Calculated properties

compound	symmetry	method	result
ordered Ge$_{0.25}$Si$_{0.75}$C	Amm2	DFT-PBEsol	volume per atom 10.7 Å³ per atom
InAlN2	I-42d	DFT-r2SCAN	volume per atom 12.7 Å³ per atom
Ta$_{2}$NbMoSe$_{8}$	Imm2	PBE+D3(BJ)	lattice constant a 3.390 Å; b 25.20 Å; unit-cell edge length c 5.873 Å; density 7.827 g/cm³; mean nearest-neighbour (NN) spacing 2.571 Å; minimum first-shell coordination distance d$_{min}$ of Mo 2.548 Å
Cd2NF	P-3m1	PET-MAD-S 1.6 (machine-learned potential)	single-crystal elastic constant C11 170.9 GPa; single-crystal elastic constant C12 70.06 GPa; single-crystal elastic constant C13 52.16 GPa; single-crystal elastic constant C33 176.3 GPa; single-crystal elastic constant C44 -7.54 GPa